{"formula": "onefold-coordinated O atom bonded to a single Hf near the interface of amorphous HfO2 on monolayer WSe2", "case": "1.3 Å into the a-HfO2 from interface 1", "xc": "r²SCAN+rVV10", "remark": "one site in one model; one charge is only metastable; the same calculation in HSE06 missed its lab check", "+1/-1 transition energy above the valence-band top of single-layer WSe2 [eV]": -0.13, "0/-1 transition energy above the valence-band top of single-layer WSe2 [eV]": -0.38}